Computed values

| Compound | Space group | System | Functional | Density of states within about 0.4 eV of the Fermi level [states/eV per atom] |
|---|---|---|---|---|
| titanium nickel antimonide (TiNi9Sb2) | P4/mmm | neutral vacant Ni site (VNi) (site 3 of 4), 48-atom cell | DFT-PBEsol | 0.647 |
| yttrium rhodium boride (YRh3B2) | P6/mmm | Ga at the B position (GaB), 1 in 12 | DFT-HSE06 | 0.295 |